Simulation summary

When Na2FePdO4 in P2/m, no. 10 is calculated with HSE06 hybrid DFT, the theoretical smallest valence-to-conduction band separation at the same k-point is 1.10 eV.
We ran r2SCAN meta-GGA on Pd8AgGa2 in C2/m, no. 12 (remark: metallic, and in good metals electrons carry most of the heat) and found that its bulk/shear modulus ratio is 3.75, its longitudinal sound velocity v_L is 4.42 km s⁻¹, its transverse acoustic velocity is 1.96 km s⁻¹, its Debye-averaged speed of sound is 2.21 km s⁻¹, its θ_D is 267 K and its κ_L,min is 0.76 W m⁻¹ K⁻¹.
We ran r2SCAN+rVV10 on La3SbS2 in Immm, no. 71 and found that its density of states at the Fermi level with spin-orbit coupling is 0.47 per eV per atom.
We ran r2SCAN meta-GGA on Sr2CoZnN in P4/mmm, no. 123 and found that its interband ε_2 at 3 eV is 6.3 and its interband ε_2 at 5 eV is 3.4.
We ran r2SCAN meta-GGA on Na2S in P6_3/mmc, no. 194 and found that its band gap pressure coefficient is 98.3 meV/GPa, its theoretical hydrostatic deformation potential of the gap (dE_g/dlnV) is -2.79 eV, its theoretical hydrostatic deformation potential of the lowest direct gap (dE/d ln V) is -2.79 eV and its bulk modulus of elasticity is 28.3 GPa. In the lab, Na2S (antifluorite, Fm-3m) shows a bulk modulus of 49.4 GPa.
When Au2ZnGa2 in P-3m1, no. 164 is calculated with r2SCAN meta-GGA, the unscreened Drude plasma energy is 6.18 eV, the lowest principal unscreened plasma frequency is 6.13 eV, the lowest-energy plasmon is 13.17 eV, the −ε′/ε″ (633 nm) is 0.10, the fraction of incident sunlight absorbed by an opaque specimen is 32 % and the luminous transmittance of a 10 nm thick film is 13 %.
We ran r2SCAN meta-GGA on wurtzstannite Cu2ZnGeS4 and found that its magnitude of e²qQ/h at the Zn site is 3.28 MHz, its position of the highest-frequency peak in the zinc NQR spectrum is 0.951 MHz, its V_zz at the Ge nucleus is 0.82 ×10²¹ V/m², its germanium electric field gradient (EFG) asymmetry parameter is 0.06, its magnitude of e²qQ/h at the Ge site is 3.88 MHz and its position of the highest-frequency peak in the germanium NQR spectrum is 0.647 MHz.
We ran r2SCAN meta-GGA on MoNiP2 in Pnma, no. 62 and found that its R(450 nm) is 47 %, its R(550 nm) is 51 %, its R(633 nm) is 49 % and its R(650 nm) is 49 %.
We ran r2SCAN+rVV10 on SrSb3Te6 in P21/m and found that its average QTAIM atomic volume of Sr is 19.8 Å³, its average QTAIM atomic volume of Sb is 26.1 Å³ and its average QTAIM atomic volume of Te is 40.8 Å³.
We ran r2SCAN+SOC on MgScGaCl6 in P-31c, no. 163 and found that its valence-band spin splitting Δ_v is 0.00 meV, its valence-band spin-splitting strength α_v is 0.00 eV Å, its conduction band spin-splitting energy is 0.00 meV and its spin-splitting coefficient α for conduction electrons is 0.00 eV Å.
We ran r2SCAN meta-GGA on K6H5Cl in C2/m, no. 12 and found that its average electron effective mass is 1.00 m0.
When C2H6Cd3I6N2O2 in Pnnm, no. 58 is calculated with r2SCAN+rVV10 shifted to the HSE06 gap, the refractive index for 589 nm light polarised parallel to the a-axis is 2.08, the b-axis refractive index at 589 nm is 2.09 and the n_c(589 nm) is 2.09.
When LaCrTiO6 in P-31c, no. 163 is calculated with r2SCAN+U, the V_zz at the O nucleus is 3.46 ×10²¹ V/m², the oxygen electric field gradient (EFG) asymmetry parameter is 0.85, the magnitude of e²qQ/h at the O site is 2.14 MHz and the position of the highest-frequency peak in the oxygen NQR spectrum is 0.580 MHz.
When Y2Pd3PtSi4 in P-4m2, no. 115 is calculated with r2SCAN meta-GGA, the cell volume per atom is 17.1 Å³/atom.
When SrPtZn2Ge in Imm2, no. 44 is calculated with r2SCAN meta-GGA, the number of 5d electrons per platinum atom in filled states is 9.3, the Pt 5d-band center vs. E_F (occupied states) is -3.24 eV, the number of 3d electrons per zinc atom in filled states is 10, the Zn 3d-band center vs. E_F (occupied states) is -7.47 eV, the number of 4s electrons per germanium atom in filled states is 1.7 and the Ge 4s-band center vs. E_F (occupied states) is -8.81 eV.
We ran r2SCAN+rVV10 shifted to the HSE06 gap on FrAlS2 in C2/c, no. 15 and found that its b-axis refractive index at 589 nm is 1.96, its refractive index along a* (λ = 589 nm) is 1.96 and its n_c(589 nm) is 2.02.
When Mg14CoFeO16 in Pmmm, no. 47 is calculated with r2SCAN+U, the effective mass of holes in the b direction is 23 m0.
We ran r2SCAN+rVV10 on La3BiPO in P2_1/m, no. 11 and found that its average interband ε₂ between 800 and 2500 nm is 6.1.
We ran r2SCAN meta-GGA on PtCuAu6 in P4/mmm and found that its mean Bader charge on platinum atoms is -0.13 e, its mean Bader charge on copper atoms is 0.44 e and its mean Bader charge on gold atoms is -0.05 e.
When Hf2RuIr in Cmcm is calculated with r2SCAN meta-GGA, the elastic constant C44 is 82.8 GPa, the elastic constant C55 is 101 GPa and the elastic constant C66 is 26.4 GPa.
We ran r2SCAN+rVV10 on Ba6As3P in P21/c and found that its V_zz at the P nucleus is 2.38 ×10²¹ V/m² and its phosphorus electric field gradient (EFG) asymmetry parameter is 0.23.
When LaRhIrAs2 in P4/nmm, no. 129 is calculated with r2SCAN meta-GGA (remark: metallic, and in good metals electrons carry most of the heat), the bulk/shear modulus ratio is 2.57, the longitudinal sound velocity v_L is 4.72 km s⁻¹, the transverse acoustic velocity is 2.39 km s⁻¹, the Debye-averaged speed of sound is 2.68 km s⁻¹, the θ_D is 300 K and the κ_L,min is 0.75 W m⁻¹ K⁻¹.
When MnRh4AuGa2 in P4/mmm, no. 123 is calculated with r2SCAN meta-GGA, the manganese site moment is 3.86 μ_B, the rhodium site moment is 0.41 μ_B and the gold site moment is 0.08 μ_B.
When C10H14CoN4O8 in P-1, no. 2 is calculated with r2SCAN+rVV10, the μ_0M is 0.11 T.